Calculated properties

formula  case  method  remark  result
single O vacancy in the near-interface region of an amorphous SiO2/(-201)-oriented β-Ga2O3 structure  β-Ga2O3 side of interface 1, 3.7 Å deep, site bound to 3 Ga atoms  HSE  one site in one model; a nearby site is lower; a lower state of another sort isn't counted; not converged with the cell's size; this method missed its lab check  charge transition level (CTL) +2/0 with the β-Ga2O3 VBM set to zero 2.61 eV; transition level below conduction band of β-Ga2O3 (+2/0) 1.58 eV; (+2/0) charge transition level above the a-SiO2 VBM 3.45 eV; trap level (+2/0) below EC of a-SiO2 4.02 eV
single O vacancy in the near-interface region of an amorphous Al2O3/(-201)-oriented β-Ga2O3 structure  3.3 Å from interface 1 on the β-Ga2O3 side  TASK  one site in one model; the same calculation in HSE06 missed its lab check  charge transition level (CTL) +2/0 with the β-Ga2O3 VBM set to zero 2.32 eV